First-principles data

KGaSe2 in C2/c, +2.4% biaxial strain in the (001) plane, other dimensions held by r²SCANh => calculated direct band gap 3.490 eV
monoclinic Ta2Ti4CN2 in C2 by BEEF-vdW => DOS within ~0.2 eV of EF 0.702 states/eV per atom